First-principles data

orthorhombic MgZr3 (Cmcm, orthorhombic) | PET-MAD-S 1.6 (machine-learned potential) | polycrystalline shear modulus in the Voigt-Reuss-Hill approximation: 28.13 GPa | Young's modulus E in the Hill approximation: 74.32 GPa | polycrystalline Poisson's ratio ν (Hill average): 0.321 | longitudinal sound velocity vl (polycrystalline): 4.449 km/s | isotropic aggregate VS: 2.284 km/s | elastic-constant Debye temperature TD: 268.0 K
monoclinic RuGe2 (C2/m, monoclinic), under uniaxial strain of +0.5% in the [100] direction | BLYP | density of states within about 0.2 eV of the Fermi energy: 0.332 states/eV per atom | ΔE vs. the undeformed cell: 0.176 meV/atom | applied uniaxial stress (σ > 0 for tension): 0.897 GPa
tetragonal Ti2TaSn (P4/mmm, tetragonal) | DFT (r2SCAN) | bulk resistivity at room temperature: 29.1 μΩ cm
orthorhombic Mn2ZnGaGe2 (Cmcm, orthorhombic) | DFT (PBEsol) | bulk elastic modulus: 131 GPa
tetragonal KLi2AsS4 (I-42m, tetragonal) | r2SCANh | average volume per atom: 22.3 Å^3/atom
CsRbS2 (Imm2) | DFT (PBEsol) | average volume per atom: 38.7 Å^3/atom
tetragonal Pd5In7 (I4mm, tetragonal) | SevenNet-l3i5 (machine-learned potential) | polycrystalline shear modulus in the Voigt-Reuss-Hill approximation: 18.45 GPa | Young's modulus E in the Hill approximation: 51.68 GPa | elastic stiffness constant C11: 113.4 GPa | elastic stiffness constant C12: 83.97 GPa | elastic stiffness constant C13: 71.85 GPa | elastic stiffness constant C33: 104.0 GPa
tetragonal TiSnS4 (I-4, tetragonal) | PET-OMat-S (machine-learned potential) | polycrystalline shear modulus in the Voigt-Reuss-Hill approximation: 6.56 GPa | Young's modulus E in the Hill approximation: 16.25 GPa | elastic stiffness constant C11: 18.00 GPa | elastic stiffness constant C12: 0.13 GPa | elastic stiffness constant C13: 11.12 GPa | elastic stiffness constant C33: 26.29 GPa